compound  symmetry  system  theory  remark  result
CuBGeS4  No. 82  -  PBEsol  -  softest optical mode frequency at q = 0 (negative if unstable) 112.0 cm⁻¹; mean electronic dielectric constant ε∞ 8.672; polarization-averaged long-wavelength refractive index 2.945
GaBPAs  No. 160  -1.2% biaxial strain in the (0001) plane  HSE06  -  softest optical mode frequency at q = 0 (negative if unstable) 106.1 cm⁻¹
BeCd6Te7  No. 146  -  PBEsol  -  softest optical mode frequency at q = 0 (negative if unstable) 38.68 cm⁻¹
MgTiPd2  No. 65  -  PET-MAD-S 1.6 (machine-learned potential)  -  softest optical mode frequency at q = 0 (negative if unstable) 46.74 cm⁻¹
Ca2SnGeO6  No. 87  -  MACE-MPA-0 (machine-learned potential)  -  softest optical mode frequency at q = 0 (negative if unstable) -145.8 cm⁻¹
Al5B2P5As2  Imm2  -  MACE-MPA-0 (machine-learned potential)  -  softest optical mode frequency at q = 0 (negative if unstable) 68.50 cm⁻¹
TaNbC2  No. 187  -  optB88-vdW  -  softest optical mode frequency at q = 0 (negative if unstable) 149.1 cm⁻¹
Ta6PdAu  No. 123  -  EAM (force field)  -  softest optical mode frequency at q = 0 (negative if unstable) 27.23 cm⁻¹
BaGaO3  Pm-3m  -  LDA  -  softest optical mode frequency at q = 0 (negative if unstable) 160.8 cm⁻¹
Sr2AgO2I  No. 166  -  SevenNet-l3i5+D3(BJ) (machine-learned potential)  -  softest optical mode frequency at q = 0 (negative if unstable) 48.06 cm⁻¹
C2N2O6Se2  No. 15  -  MACE-MPA-0+D3(BJ) (machine-learned potential)  doubtful: it relaxed to a cell whose proportions differ from the given one's by over 8%  softest optical mode frequency at q = 0 (negative if unstable) 17.01 cm⁻¹
Mo2Al3  No. 139  -  PBEsol  -  softest optical mode frequency at q = 0 (negative if unstable) 140.5 cm⁻¹
Pb4ZnSe3Te2  No. 166  -  GFN1-xTB (tight binding)  -  softest optical mode frequency at q = 0 (negative if unstable) -27.21 cm⁻¹
Ti4W5  No. 139  -  MACE-MPA-0 (machine-learned potential)  -  softest optical mode frequency at q = 0 (negative if unstable) 105.0 cm⁻¹
RbKCdO2  I4mm  -  PBEsol+D3(BJ)  -  softest optical mode frequency at q = 0 (negative if unstable) 55.37 cm⁻¹
RbCuF6  No. 166  -  PBEsol  -  softest optical mode frequency at q = 0 (negative if unstable) -45.08 cm⁻¹
TaO2  No. 88  +4.5% shear strain between [110] and [001]  PBEsol  -  softest optical mode frequency at q = 0 (negative if unstable) 46.07 cm⁻¹
Pt4CuAl3  No. 10  -  EAM (force field)  doubtful: it relaxed to a cell whose proportions differ from the given one's by over 8%  softest optical mode frequency at q = 0 (negative if unstable) 52.42 cm⁻¹
In4Ga3AlSb8  P-4m2  -  PET-OMat-S (machine-learned potential)  -  softest optical mode frequency at q = 0 (negative if unstable) 26.70 cm⁻¹
Hf4ZrMn5  P4/mmm  -  PET-OMat-S (machine-learned potential)  -  softest optical mode frequency at q = 0 (negative if unstable) 38.06 cm⁻¹
BaCr3O4  No. 65  -  PET-OMat-S (machine-learned potential)  not the ground state  softest optical mode frequency at q = 0 (negative if unstable) 91.63 cm⁻¹
Fe4CoAl5  No. 123  -  MACE-MPA-0 (machine-learned potential)  -  softest optical mode frequency at q = 0 (negative if unstable) 107.0 cm⁻¹
Cs2NaP  No. 194  -  SevenNet-0 (machine-learned potential)  -  softest optical mode frequency at q = 0 (negative if unstable) 39.09 cm⁻¹
Sr2RuAgZn6  No. 12  -  PET-MAD-S 1.6 (machine-learned potential)  -  softest optical mode frequency at q = 0 (negative if unstable) 20.75 cm⁻¹
K2AgCl  Cmcm  -  SevenNet-0 (machine-learned potential)  doubtful: it relaxed to a cell whose proportions differ from the given one's by over 8%  softest optical mode frequency at q = 0 (negative if unstable) 34.80 cm⁻¹
VNiCoGa  No. 216  -  SevenNet-l3i5 (machine-learned potential)  -  softest optical mode frequency at q = 0 (negative if unstable) 79.54 cm⁻¹
Bi2LaInO6  R3  -  MACE-MPA-0+D3(BJ) (machine-learned potential)  -  softest optical mode frequency at q = 0 (negative if unstable) 75.93 cm⁻¹
TiMnIrSn  F-43m  -  PBEsol  -  softest optical mode frequency at q = 0 (negative if unstable) 194.2 cm⁻¹
AlSc2InN4  No. 10  -  MACE-MPA-0 (machine-learned potential)  -  softest optical mode frequency at q = 0 (negative if unstable) 122.4 cm⁻¹
L12 LaSn3  Pm-3m  -  LDA  -  softest optical mode frequency at q = 0 (negative if unstable) 59.10 cm⁻¹
Hf2Ti2Si3  C2/m  -  MACE-MPA-0 (machine-learned potential)  -  softest optical mode frequency at q = 0 (negative if unstable) 76.80 cm⁻¹
CsTaCl6  R-3  -  WC  -  softest optical mode frequency at q = 0 (negative if unstable) 30.58 cm⁻¹